Simulation summary

* Bi2 Hg1 Na2 Pt1 [#26], spin polarization neglected: r²SCAN D_calc 9.11 g/cc, cohesive energy per atom 2.46 eV per atom, density of states at the Fermi level 0.38 per eV per atom